{"formula": "Zn4CsP2As", "sg": "P4/mmm, tetragonal", "xc": "r2SCAN meta-GGA", "E_f [eV per atom]": -0.4}
{"formula": "ZrKO3", "sg": "C2/m, monoclinic", "xc": "DFT (PBEsol)", "remark": "doubtful: two programs disagree under PBEsol", "E_f [eV per atom]": -2.6}
{"formula": "Ta2ZrHfN4", "sg": "Pmm2, orthorhombic", "xc": "r²SCAN+rVV10", "E_f [eV per atom]": -1.6}
{"formula": "Ta2B", "sg": "R3m, rhombohedral", "xc": "r2SCAN meta-GGA", "E_f [eV per atom]": -0.3}
{"formula": "AlCuSTe", "sg": "I212121, orthorhombic", "xc": "DFT (PBEsol)", "E_f [eV per atom]": -0.5}
{"formula": "V5Ge", "sg": "Cmmm, orthorhombic", "xc": "DFT (PBEsol)", "E_f [eV per atom]": -0.2}
{"formula": "TiW2CN2", "sg": "Cm", "xc": "HSE06 hybrid DFT", "E_f [eV per atom]": -0.8}
{"formula": "Cd2PbS2Te", "sg": "P3m1", "xc": "rSCAN", "remark": "doubtful: it includes the strain energy of another functional's geometry", "E_f [eV per atom]": -0.6}